{"compound": "monolayer MoS2 with 2.9 H per nm² adsorbed", "system": "removal of one surface atom as SH(g), 1.40 nm² cell", "method": "r2SCAN+rVV10", "remark": "not checked against measurements; an upper bound", "energy required for removal at the least strongly held site found, any ligands being taken from the surface [eV]": -0.43}
{"compound": "Al-decorated O vacancy (2 adjacent Hf replaced with 2 Al) in the vicinity of the a-HfO2-on-a-InGaZn4O7 interface", "system": "0.2 Å into the amorphous HfO2 from interface 1", "method": "HSE06 hybrid DFT", "remark": "one site in one model", "total spin moment in charge state 0 [μB]": 0.00}
{"compound": "gas-phase reaction Nb(OEt)5 + H2O → Nb(OH)(OEt)4 + EtOH", "method": "transition-state theory on ωB97M(2)//PBE0-D3(BJ)", "remark": "not checked against measurements; the saddle lies below the separated products; the reactants first form a complex; the barrier from the reactants' complex may be much higher", "log10(k′/s⁻¹), with k′ the pseudo-first-order rate constant at 100 Pa co-reactant and 200 °C": 3.1, "log10(k′/s⁻¹), with k′ the pseudo-first-order rate constant at 100 Pa co-reactant and 300 °C": 2.9, "log10(k′/s⁻¹), with k′ the pseudo-first-order rate constant at 100 Pa co-reactant and 400 °C": 2.7}
{"compound": "HCOOH adsorbed on the clean β-Ga2O3(010) surface", "system": "coverage 0.73 per nm², intact", "method": "ωB97M-V//r2SCAN+rVV10", "remark": "the surface is metastable, as it has a lower form; at best metastable, as a reacted form is lower in r2SCAN+rVV10; a bond of the surface opens", "adsorption energy, defined as E(adsorbate/surface) − E(surface) − E(free adsorbate) [eV]": -2.20}
{"compound": "amorphous In-Ga-Zn oxide (In:Ga:Zn = 1:4:1)", "system": "metal with a share of the trapped electrons at an O vacancy holding one H (charge -1; with two electrons trapped on metals)", "method": "HSE06 ΔSCF on r2SCAN geometries", "remark": "not checked against measurements; a learned potential made the glass; some sites include a lasting rearrangement of the glass; most sites are probably less stable than at charge +1", "In 3d binding energy shift scatter (1σ, 4 sites where the selected atom is In) [eV]": 0.39}
{"compound": "a free-standing (100) film of 6 cation layers cut from θ (C2/m) Al2O3", "system": "indexed on a 11.8 × 2.9 × 5.6 Å cell, 2×1 cell, with 1 × (O added as a peroxide) on each face per 33 Å² cell", "method": "r2SCAN+rVV10", "remark": "not checked against measurements", "surface stress σ_s parallel to the 5.81 Å side of the cell (+ tensile, − compressive) [N/m]": -2.38, "transverse surface stress (90° to the 5.81 Å cell axis, tensile > 0) [N/m]": 1.52, "magnitude of the surface shear stress along the 5.81 Å cell edge [N/m]": 0.00}
{"compound": "decomposition CHOH* → HCO* + H* over Al-terminated γ-TiAl(110)", "method": "rev-vdW-DF2", "remark": "not checked against measurements", "reaction energy at infinite separation of the adsorbed species [eV]": -1.33}
{"compound": "Ni2Ta9S6", "space_group": "P-62m, hexagonal", "system": "r2SCAN structure", "method": "LAK + Boltzmann transport with a constant mean free path", "remark": "not checked against measurements", "transverse ordinary magnetoresistance Δρ/ρ_0 (three-axis mean, B × mean free path = 100 T·nm) [%]": 3.2, "transverse ordinary magnetoresistance Δρ/ρ_0 (three-axis mean, B × mean free path = 1000 T·nm) [%]": 69, "longitudinal orbital MR (three-axis average, field × mean free path = 100 T nm) [%]": 1.3, "longitudinal orbital MR (three-axis average, field × mean free path = 1000 T nm) [%]": 16}
{"compound": "wurtzite aluminium nitride", "space_group": "P63mc, hexagonal", "system": "V_N-Si_Al pair, in its lowest form at each charge", "method": "DD-r2SCAN", "remark": "not checked against measurements", "defect relaxation volume in charge state -1 at E_F = E_VBM [Å3]": -0.9, "relaxation volume at charge -1, Fermi level at the bottom of the conduction band [Å3]": -7.9, "gradient of formation energy against tensile biaxial strain, (001) plane, charge -1, p-type limit (E_F at VBM) [meV/%]": 69, "minimum ∂E_form/∂ε over orientations, uniaxial tension along [100] with lateral relaxation, charge state -1, Fermi level at E_v [meV/%]": -19, "upper limit over orientations of the formation energy vs. tensile strain slope, uniaxial stress along [100], charge -1, Fermi energy at the valence band edge [meV/%]": 46}
{"compound": "aqueous cleavage of the Si-O bond of Si(CH3)-O at a corner of the cage Si4O6, whose other corners bear H (a cluster model of a low-k organosilicate) by HF with H3O⁺", "system": "3 further explicit waters, etchant at 1 mol/L, its parts already together, associative path", "method": "PBE0-D3(BJ)/SMD//B3LYP-D4", "remark": "this method missed its lab check; in ωB97M-V/SMD it lies below a neighboring minimum, so is no barrier from that side", "ΔG(separated reactants → TS1) for Si-F formation with 2 H transfers at 25 °C [kJ/mol]": 68.5}
{"compound": "the aqueous cleavage of the Si-Si bond of SiH(SiH3)2-SiH3 (a cluster model of silicon) by water (helped by H3PO4)", "system": "3 further explicit waters, etchant at 1 mol/L, associative path", "method": "LC-ωPBE-D3(BJ)/SMD//B3LYP-D4", "remark": "this method missed its lab check; in ωB97M-V/SMD it lies below a neighboring minimum, so is no barrier from that side", "ΔG(separated reactants → TS1) for Si-O formation with 2 H transfers at 25 °C [kJ/mol]": 143.7}
{"compound": "(101) surface of α-cristobalite SiO2 with a single-silanol density of 4.9 nm⁻²", "system": "C atom (in C10H25HfN2O; bonded to 2 H, N and C; one of 2 alike) of the adsorbed product of the step O-Hf(NEtMe)3* + tBuOH → O-Hf(NEtMe)2(OtBu)* + HNEtMe (earlier: Hf(NEtMe)4 binds at O-H and loses NEtMe as HNEtMe), coverage 0.61 per nm²", "method": "r2SCAN+rVV10", "remark": "the product may have lower forms", "length of the C–H bond [angstrom]": 1.10, "length of the C–N bond [angstrom]": 1.46, "bond distance R(C–C) [angstrom]": 1.53, "height along the surface normal, measured from the adsorbate-free slab's topmost heavy atom [angstrom]": 2.2}
{"compound": "gas-phase reaction Al(N(CH3)2)2(Me-amd) → Al(N(CH3)2)2 + Me-amd", "system": "Me-amd: N,N'-dimethylacetamidinate", "method": "ωB97M(2)//PBE0-D3(BJ)", "remark": "not checked against measurements", "Δ_rH(298 K) [kJ/mol]": 490.9}
{"compound": "Ru2B3", "space_group": "P63/mmc, hexagonal", "method": "rev-vdW-DF2", "remark": "not checked against measurements", "ΔH_f [eV per atom]": -0.3}
{"compound": "an isolated pair of neutral Cl and Cu atoms", "system": "lowest electronic state found, relative to the separate atoms", "method": "scalar-relativistic Hartree-Fock", "remark": "not checked against measurements", "pair potential V(r) at r = 0.5 Å [eV]": 949.2, "pair potential V(r) at r = 0.6 Å [eV]": 523.7, "pair potential V(r) at r = 0.7 Å [eV]": 285.9, "pair potential V(r) at r = 0.8 Å [eV]": 163.8, "pair potential V(r) at r = 0.9 Å [eV]": 99.01, "pair potential V(r) at r = 1 Å [eV]": 62.32}
{"compound": "pristine surface of amorphous InGaZnO4", "system": "surface Zn atom (bonded to 3 O, and to F of the adsorbate; 1.6 Å below the adsorbate-free surface's top heavy atom) beside intact adsorbed BF3, coverage 0.86 per nm²", "method": "PBEsol ΔSCF on r2SCAN+rVV10 geometries", "remark": "its lab check passed, but had no case like this; one small patch, and a learned potential made the glass", "XPS chemical shift of Zn 2p3/2 from the substrate component [eV]": 0.50}